DFT results

r²SCAN+rVV10 run on monoclinic (P21/c) HfO₂ with Gd on 3.12% of cation sites and F on 1.56% of anion sites, fully relaxed, single Hf₃₁GdO₆₃F SQS (remark: not checked against measurements) finished: one third of the trace of the optical dielectric tensor = 4.54
B2GP-PLYP-D3(BJ)//ωB97X-D3(BJ) run on gaseous WO2Br⁻, singlet, anion of: bromodioxotungsten finished: electronic energy difference (triplet minus singlet) = 0.50 eV
ωB97M-V//ωB97X-D3(BJ) run on formation of the Cl⁺ fragment ion from gaseous SiCl₂Br₂⁺ by neutral loss of SiClBr₂ (remark: not checked against measurements) finished: dissociation energy (T = 0 K) = 7.16 eV
LDA run on Pca2₁ Hf₀.₅Zr₀.₅O₂ with 6.25% Er on cation sites, compensated by vacancies on 1.56% of O sites, unstressed, one Hf₁₅Zr₁₅Er₂O₆₃ SQS, uniform polarization inversion, SA-type oxygen displacement across the cation planes, Pbcm structure on the path (remark: not checked against measurements) finished: ΔEsw (switching barrier) = 147.0 meV per formula unit, reaction energy of polarization switching, E_final − E_initial, without dopant rearrangement = 3.0 meV per formula unit, Psp (half the switching charge along c) = 66.3 μC/cm²
r²SCAN on r²SCAN+rVV10 geometries run on (0001) face of ruthenium with 25% of its hcp hollows filled by oxygen in a 2×2 superstructure, Si atom (in C3H9Si; bonded to 3 C, and to O of the surface) of reacted SiMe3Cl (split into C3H9Si (on O) and Cl (on Ru)), adsorbed at a surface density of 0.99 × 10¹⁴ per cm² (remark: other products may be lower) finished: ground-state Bader charge of Si = 2.89 e, final-state Bader charge of Si, including the core-hole charge = 2.25 e, core-hole-induced increase in the adsorbate's Bader electron count (overestimates CT) = 0.44
PBEsol run on polar orthorhombic (Pca21) Hf0.5Zr0.5O2 with Ba on 3.12% of the cation sites and compensating vacancies on 1.56% of the O sites, (111) film at -2% biaxial strain, one quasi-random Zr16Hf15BaO63 cell (remark: not checked against measurements) finished: orientationally averaged static dielectric constant, clamped cell = 23.5, static dielectric constant normal to the film at fixed strain = 25.0, one third of the trace of the optical dielectric tensor = 5.32, ε11^S (static, a = long axis) = 20.6, strain-clamped static dielectric constant εbb = 24.5, static k value along the polar c axis at fixed strain = 25.5
r2SCAN run on monoclinic InAl₇N₈ (space group No. 8), B_N defect, ordered compound, not a random alloy, Wyckoff site 2a, 4 × Al at d_avg = 1.94 Å finished: shortest B–N bond length, q = +4 = 1.49 Å, Δr(B) from the lattice site, q = +4 = 1.90 Å, shortest B–Al bond length, q = -1 = 2.02 Å, Δr(B) from the lattice site, q = -1 = 0.04 Å, shortest B–Al bond length, q = -2 = 1.98 Å, Δr(B) from the lattice site, q = -2 = 0.06 Å
scalar-relativistic r²SCAN run on isolated system of one neutral nitrogen atom and one neutral cadmium atom, spin-polarized (unrestricted), lowest state found finished: net unpaired electron count at an internuclear distance of 0.45 Å = 1, net unpaired electron count at an internuclear distance of 0.5 Å = 1, net unpaired electron count at an internuclear distance of 0.6 Å = 1, net unpaired electron count at an internuclear distance of 0.7 Å = 1, net unpaired electron count at an internuclear distance of 0.8 Å = 1, net unpaired electron count at an internuclear distance of 0.9 Å = 1
ωB97X-D3(BJ) run on gaseous Ga(OMe)2⁺, singlet, cation of: dimethoxogallium finished: Ga–O interatomic distance (central atom to ligand) = 1.691 Å, angle between two Ga–O bonds = 171 degrees
r²SCAN+rVV10 with PBEsol's Born charges and ε∞ run on (101)-oriented TiO₂/SnO₂ superlattice in the rutile structure, repeated bilayer of 2 and 1 cation planes, free of stress, P21/c structure, ideal rutile basis, constant-strain monodomain values at 0 K (remark: this method missed its lab check; the rutile cell can't hold a distortion that may lower it; undoped rutile TiO2 comes out much too soft) finished: finite-field dielectric constant along the stacking direction between ±1 MV/cm = 30.6, polarization change ΔP⊥ under 1 MV/cm applied normal to the layers = 2.62 μC/cm², dielectric energy density under a field of 1 MV/cm applied normal to the layers = 1.30 J/cm³
HSE06 run on monoclinic hafnium(IV) oxide (space group No. 14), As_O defect, charge 0, spin 1/2, on the O site with 3 Hf at a mean 2.08 Å, about C1 symmetry, nucleus: O with 3 Hf at 2.02 to 2.27 Å, 2.64 Å from the atom with the most spin (remark: this charge is never the stable one) finished: ¹⁷O A-tensor eigenvalue of smallest magnitude = -8.79 MHz, intermediate-magnitude principal value of the ¹⁷O hyperfine tensor = -9.04 MHz, principal component of A(¹⁷O) with the largest absolute value = -41.9 MHz, A_iso^core(¹⁷O) = 9.14 MHz
rev-vdW-DF2 run on O at a subsurface interstitial site of Si-terminated CoSi₂(111), weakest-bound of 5 O_ads per cell (10.1 nm⁻²) taken to its lowest-energy O_sub site ≤ 2.58 Å deep, the rest remaining O_ads (remark: the layer reconstructs the surface, and other reconstructions may be lower; metastable, as a structure with a displaced host atom lies over 1 eV lower) finished: lowest of the three vibrational frequencies of O (host atoms fixed) = 212 1/cm, middle of three vibrational eigenfrequencies with only the O atom free to move = 503 1/cm, highest of three vibrational eigenfrequencies with only the O atom free to move = 777 1/cm